First-principles data

Compound  System  Functional  Remark  Core-level Ti 2p3/2 binding-energy shift (relative to the substrate's own line) [eV]
clean C54 TiSi2(001) surface  surface Ti atom (bonded to 4 Si, and to O of the adsorbate; 0.2 Å above the adsorbate-free surface's top heavy atom) beside reacted O3 (split into 3 × O (on Si and Ti)), coverage 0.64 per nm²  PBEsol ΔSCF on r2SCAN+rVV10 geometries  its lab check passed, but had no case like this; the thin slab distorts; the surface is metastable, as it has a lower form; other products may be lower  1.06
hydroxylated anatase TiO2(001), with 4.7 terminal OH per nm²  surface Ti atom (bonded to 5 O; 1.7 Å below the surface's top heavy atom; one of 9 alike)  HSE06 ΔSCF on r2SCAN+rVV10 geometries  the real surface's full reconstruction is left out; less sure for a transition metal in a compound  -0.40
TiN(111) covered by 2/3 ML O + 1/3 ML OH, both on the N sites that continue the bulk lattice  surface Ti atom (bonded to 3 O, and to O of the adsorbate; 0.6 Å above the adsorbate-free surface's top heavy atom) beside adsorbed atomic O, coverage 1.08 per nm²  PBEsol ΔSCF on r2SCAN+rVV10 geometries  its lab check passed, but had no case like this; an idealized termination; a bond of the surface opens  1.19